{"compound": "bare WC(0001), ending in W", "system": "ordered monolayer of the thiol C10H5F17S (R-SH → RS* + ½ H2, R = 1H,1H,2H,2H-perfluorodecyl), 2.28 molecules per nm², 1 per cell", "method": "BEEF-vdW on rev-vdW-DF2 geometries", "remark": "not checked against measurements", "reaction energy per molecule relative to the uncoated surface and gas-phase molecules (negative = favorable) [eV]": -2.94, "φ (uncoated substrate) [eV]": 5.09}
{"compound": "corundum (Al2O3)", "system": "Zr–Zr defect pair (ZrAl–ZrAl), charge +1, spin 1/2, about D3 symmetry, nucleus: O with 4 Al at 1.84 to 1.97 Å, 4.32 Å from the atom with the most spin, mean of 6 alike", "method": "r2SCAN on HSE06 geometries", "remark": "in a test radical the isotropic part was over 25% off the all-electron value", "¹⁷O isotropic hyperfine coupling constant [MHz]": -0.94, "uniaxial hyperfine constant b of the oxygen-17 nucleus (A∥ = a + 2b) [MHz]": -0.18}
{"compound": "O vacancy with one H inside, in amorphous InWO (cation ratio In:W = 5:1)", "system": "averaged over 3 sites surrounded by 3 In", "method": "hybrid DFT (HSE06)", "remark": "a learned potential made the glass; not checked against measurements; in r2SCAN it would probably ionise first at some sites", "lowest saddle-point energy relative to the metal-bound H state for a single hop to a hydroxyl, q = +1 [eV]": 1.03}
{"compound": "HfO2", "space_group": "Pca21", "system": "Ta on Hf's site, charge 0, spin 1/2, about C1 symmetry, nucleus: O with 2 Hf at 2.04 to 2.15 Å and 1 Ta at 2.10 Å, 2.1 Å from the atom with the most spin", "method": "PBEsol on HSE06 geometries", "remark": "the electron may be partly the host's own", "¹⁷O isotropic hyperfine coupling constant [MHz]": 3.65, "uniaxial hyperfine constant b of the oxygen-17 nucleus (A∥ = a + 2b) [MHz]": -1.58, "quadrupolar coupling constant χ of oxygen-17 [MHz]": 1.96, "N↑ − N↓ in the atom's Voronoi cell [electrons]": 0.024}
{"compound": "α-cristobalite SiO2(101) with 4.9 single silanols per nm²", "system": "C atom (in C5H12CuNO; bonded to 3 H and N; 2.8 Å above the adsorbate-free surface's top heavy atom) of the adsorbed product of the step O-H* + Cu(dmap)2 → O-Cu(dmap)* + Hdmap (dmap = 1-dimethylamino-2-propoxo), coverage 0.61 per nm²", "method": "PBEsol ΔSCF on r2SCAN+rVV10 geometries", "remark": "not checked against measurements; the product may have lower forms", "C 1s core-level shift with respect to C bound to 4 H atoms in gaseous CH4 [eV]": 1.41}
{"compound": "AlTa2C", "space_group": "P63/mmc", "system": "vacancy-assisted Rh migration, occupying the Al lattice site, associated with a missing Al atom", "method": "RPBE on r2SCAN geometries", "remark": "not checked against measurements; activation energies built on it missed their lab check", "migration barrier within the (001) plane [eV]": 0.72, "highest transition-state energy among the impurity hops, referenced to the ground-state impurity–vacancy complex [eV]": 0.72}
{"compound": "ZB InP", "system": "In antisite on the P site (InP), net spin moment: 2 μB for charge 0, 1 μB for charge -1", "method": "DFT (r2SCAN)", "remark": "from an extrapolated curve; such barriers missed their lab check, and real ones can be far lower", "classical electron capture barrier at charge 0 from the configuration coordinate diagram [eV]": 0.00, "hole capture barrier Eb (classical, CCD, initial charge state q = -1) [eV]": 0.43}
{"compound": "hexagonal La2O3(0001) hydroxylated to 10.0 OH groups/nm²", "system": "C atom (in C12H29N3Ta; bonded to 2 H, N and C; 4.0 Å above the adsorbate-free surface's top heavy atom) of the adsorbed product of the step O-H* + Ta(NtBu)(NEt2)3 → O-Ta(NtBu)(NEt2)2* + HNEt2, adsorbate coverage of 0.83 per nm²", "method": "r2SCAN on r2SCAN+rVV10 geometries", "remark": "one of several forms of this termination; the surface is metastable, as it has a lower form; the product may have lower forms", "ground-state q_Bader(C) [e]": 0.40}
{"compound": "a-InGaZnO (In:Ga:Zn = 10:1:1)", "system": "In atom (bonded to 4 O; to 5 O without the defect; 2.56 Å from the defect) at an O vacancy holding one H (charge -1; as H on metal; the missing O was bonded to 4 In; nearest metals In at 1.7 Å, In at 1.9 Å, In at 2.6 Å, In at 2.6 Å and In at 4.0 Å)", "method": "DFT (r2SCAN)", "remark": "such values missed their lab check, which had only other elements; a learned potential made the glass; it may ionize in a larger cell; metals trap two of the electrons, and in HSE06 such forms are almost never as stable as charge +1; the sign means little, as η is near 1", "¹¹⁵In quadrupole coupling C_Q (eQV_zz/h) [MHz]": 237, "quadrupole asymmetry parameter η": 0.90}
{"compound": "isolated Zr atom on defective free-standing ML 1H-MoTe2 (one V_Te, upper Te sublayer)", "system": "at its adsorption site for approach from above, sheet supercell of 62 atoms", "method": "HSE06+rVV10 on r2SCAN+rVV10 geometries", "E_HOMO vs. vacuum level on the side with the atom [eV]": -5.02, "LUMO energy relative to the vacuum level on the atom's side [eV]": -3.62}
{"compound": "amorphous Ga-Zn oxide (Ga:Zn = 1:5)", "system": "O atom (bonded to 4 Zn; 2.70 Å from the defect) at an O vacancy holding one H (charge -1; as H on metal; the missing O was bonded to 4 Zn; nearest metals Zn at 1.6 Å, Zn at 1.8 Å, Zn at 1.8 Å, Zn at 2.5 Å and Zn at 3.4 Å)", "method": "DFT (r2SCAN)", "remark": "not checked against measurements; a learned potential made the glass; metals trap two of the electrons, and in HSE06 such forms are almost never as stable as charge +1; without the cell's charged background, about 0.2 eV higher per unit of positive charge; with the core hole its sign may differ", "initial-state O 1s binding energy relative to the average for oxygen in the defect-free film [eV]": 0.29, "initial-state ΔBE(O 1s) vs. the same atom without the defect [eV]": 0.10}
{"compound": "[Ce(C2H7O7P2)(H2O)7]³⁺ complex in water", "system": "tricapped trigonal prismatic, singlet, ligand bound by 2 phosphoryl O, protonated at alcohol O and phosphoryl O ×3; ligand, in any protonation state: 1-hydroxyethane-1,1-diphosphonate", "method": "B3LYP-D4/C-PCM with no outer waters", "d(O–H) of the most positively charged hydrogen [Å]": 0.976, "ZPVE [kJ/mol]": 764.3, "cerium coordination number (CN)": 9}
{"compound": "O vacancy with added 2 H near the interface of amorphous Al2O3 on ZnO(11-20)", "system": "0.5 angstroms inside the Al2O3 (amorphous) from interface 1", "method": "DFT (r2SCAN)", "remark": "one site in one model; this method missed its lab check", "equilibrium O-H bond length, charge state +2 [Å]": 1.002, "harmonic O-H stretch frequency at charge +2 [1/cm]": 2972, "fundamental O-H stretch frequency (anharmonic), charge state +2 [1/cm]": 2530, "harmonic ω(O-D) at charge state +2 [1/cm]": 2164, "anharmonic O-D LVM wavenumber, q = +2 [1/cm]": 1938}
{"compound": "single silver adatom on platinum (111) subjected to 3% in-plane biaxial compression", "method": "transition-state theory on r2SCAN+rVV10", "remark": "not checked against measurements; the program warned about an electronic state", "rate constant k_hop(25 °C) per path, easiest direction [s⁻¹]": 3.5e+10}
{"compound": "tetragonal Hf0.5Zr0.5O2:La,P (P42/nmc, 3.12% La and 3.12% P relative to all cations)", "system": "stress-free, Hf15Zr15LaPO64 SQS supercell, one configuration", "method": "r2SCAN+rVV10", "remark": "the tetragonal cell is distorted, and is tetragonal only on average", "effective coordination number (ECN) of P": 4.0, "average length of bonds to P [Å]": 1.561, "effective coordination number (ECN) of O": 3.1, "average length of bonds to O [Å]": 2.105}
{"compound": "gaseous ZrH2", "system": "name: zirconium dihydride", "method": "PBE0-D3(BJ)//ωB97X-D3(BJ)", "adiabatic electron affinity [eV]": 0.61}
{"compound": "4H-SiC", "system": "P–Ti defect pair (PSi–TiSi), 4H polytype, charge 0, spin 1/2, on the quasi-cubic site of Si and the quasi-cubic site of Si, about C1 symmetry, nucleus: Si with 4 C at 1.84 to 1.89 Å, 3.09 Å from the atom with the most spin", "method": "PBEsol on HSE06 geometries", "remark": "the isotropic part lacks core polarization", "²⁹Si isotropic hf coupling (Axx + Ayy + Azz)/3 [MHz]": -25.7, "²⁹Si dipolar hyperfine coupling T (A∥ = a_iso + 2T) [MHz]": -2.11}
{"compound": "ZrHfO4", "space_group": "Pc", "system": "La–Ti defect pair (LaZr–TiHf), polar orthorhombic phase, Hf and Zr in alternate (001) planes, charge 0, spin 1/2, about C1 symmetry, nucleus: O with 2 Zr at 2.05 to 2.18 Å and 1 Hf at 2.11 Å, 2.62 Å from the atom with the most spin", "method": "DD-PBE0 on HSE06 geometries", "remark": "a lower, rearranged state exists", "¹⁷O isotropic hyperfine coupling constant [MHz]": -6.44, "uniaxial hyperfine constant b of the oxygen-17 nucleus (A∥ = a + 2b) [MHz]": -7.77, "N↑ − N↓ in the atom's Voronoi cell [electrons]": 0.045}
{"compound": "three-coordinated Ge defect (2 × Ge, 1 × O neighbors) near the interface of Ge(001) with HfO2", "system": "0.4 Å into the Ge from interface 2, the lower (001) face of Ge against HfO2, total charge 0, reaction: Ge• + HF → Ge-F + H", "method": "hybrid DFT (HSE06)", "remark": "one path at one site in one model; may include a change elsewhere in the stack; not checked against measurements", "ΔE(∞), reactants and products each at infinite separation [eV]": 1.61}
{"compound": "a-InGaZnO4 (cooling rate 3 K/ps)", "system": "O atom (bonded to 1 In, 1 Ga and 1 Zn; 3.53 Å from the defect) at interstitial H (charge -1; as a hydroxyl; nearest metals Ga at 2.4 Å, Zn at 2.4 Å, In at 2.5 Å, In at 2.8 Å and Ga at 3.3 Å)", "method": "LAK on r2SCAN geometries", "remark": "such values missed their lab check; a learned potential made the glass; it may ionize in a larger cell; metals trap two of the electrons, and in HSE06 such forms are almost never as stable as charge +1; includes a lasting rearrangement of the glass", "¹⁷O C_Q [MHz]": 3.38}
{"compound": "individual Pt adatom at the Co(0001) B-step with triangular microfacets", "method": "transition-state theory on r2SCAN+rVV10 with RPBE's prefactor", "remark": "this method missed its lab check on barriers; the adatom is metastable, as it's lower once it enters or rearranges the surface", "Γ_hop per path for step descent at 25 °C [s⁻¹]": 0.30, "Γ_hop per path for step descent at 100 °C [s⁻¹]": 110, "Γ_hop per path for step descent at 250 °C [s⁻¹]": 83000, "Γ_hop per path for step descent at 400 °C [s⁻¹]": 3.4e+06}
{"compound": "initially bare Nb(110), after adsorbing 1.1 N per nm²", "system": "0.92 nm² cell", "method": "rev-vdW-DF2//r2SCAN+rVV10", "remark": "r2SCAN+rVV10 missed its lab check on level shifts", "work function Φ [eV]": 4.67, "change in surface work function compared with the surface before modification [eV]": -0.05}
{"compound": "hydrolysis of the Si–N bond in the silicon nitride cluster model Si(NH2)2(OH)-NHSiH3 by water in aqueous solution", "system": "pure water, 2 explicit water molecules added, via the associative pathway", "method": "ωB97M-V/SMD//B3LYP-D4", "remark": "this method missed its lab check; ωB97M-V's Si-N barriers are far below those from measured etch rates", "ΔG‡ at 25 °C (maximum rise in G from the reactants or any prior minimum) [kJ/mol]": 64.6, "common logarithm of the transition-state theory (TST) rate per bond per second in pure water at 25 °C": 1.5}
{"compound": "amorphous In-Ga-Zn oxide (In:Ga:Zn = 2:1:2)", "system": "O atom (neighbours Ga at 1.90 Å (which has 4 O), Zn at 2.07 Å (5 O), In at 2.08 Å (4 O), Zn at 2.08 Å (3 O); 2.57 Å from the defect) at interstitial H (charge -1; as H on metal; nearest metals Zn at 1.6 Å, In at 2.1 Å, In at 2.6 Å, In at 3.0 Å and In at 3.4 Å)", "method": "LAK on r2SCAN geometries", "remark": "such values missed their lab check; a learned potential made the glass; usually not the lowest form at this charge", "¹⁷O C_Q [MHz]": 2.39, "quadrupole asymmetry parameter η": 0.76}